DFT results

crystal  symmetry  theory  remark  formation energy [eV/atom]  experimental value
rhombohedral AgNCO  #148  LDA  -  0.21  -
monoclinic Y3LuSi4  #8  HSE06  -  -0.88  -
Pb2Sn2MgCdSe6  C2  TPSS  doubtful: it includes the strain energy of another functional's geometry  -0.65  -
NiCo2Si2  Pmma  MACE-MPA-0 (machine-learned potential)  -  -0.45  -
monoclinic Y8Ag2Ga  #12  PBEsol  -  -0.24  -
NbMoN  P3m1  HSE06  doubtful: it includes the strain energy of another functional's geometry  -0.49  -
Au4Ag3In2  C2/m  r2SCAN+rVV10  doubtful: it includes the strain energy of another functional's geometry  -0.14  -
orthorhombic Na4C4P3N  #42  PET-OMat-S (machine-learned potential)  -  0.37  -
orthorhombic RbKPtTe2  #44  PBEsol  -  -0.78  -
monoclinic SnGeBi2Se5  #8  rSCAN  doubtful: it includes the strain energy of another functional's geometry  -0.34  -
hexagonal PtNi2Cu3  #187  PBEsol  -  0.03  -
monoclinic Sc6GeS5  #12  MS0  doubtful: it includes the strain energy of another functional's geometry  -1.81  -
tetragonal BeCd3Te4  #121  rMS-RPBEl  -  -0.43  -
rhombohedral SrMgPd4Sn2  #166  MACE-MPA-0 (machine-learned potential)  -  -0.68  -
SnGeSSe3  P3m1  r2SCAN+D3(BJ)  -  -0.31  -
tetragonal Rb2TeCl6  #87  mBEEF  doubtful: it includes the strain energy of another functional's geometry  -1.51  Rb2TeCl6 (Fm-3m): formation enthalpy = -1237 kJ/mol (single crystal, 298 K)
rhombohedral IrRu3O8  #148  r²SCAN  -  -1.10  -
Ga5N3As2  C2  HSE06  -  -0.31  -
orthorhombic HfZr2TiO8  #21  SCAN  doubtful: it includes the strain energy of another functional's geometry  -3.71  -
hexagonal Y6NiPt3Ag6  #174  r²SCAN  -  -0.69  -
Cs5CuBi2  R-3m  r2SCAN+rVV10  -  -0.45  -
cubic Sn4TeSe3  #221  LAK  doubtful: it includes the strain energy of another functional's geometry  -0.22  -
monoclinic Ag5F3Br2  #12  LDA  doubtful: it includes the strain energy of another functional's geometry  -0.79  -
Sn2BiSbSe2S3  Cm  PBEsol  -  -0.34  -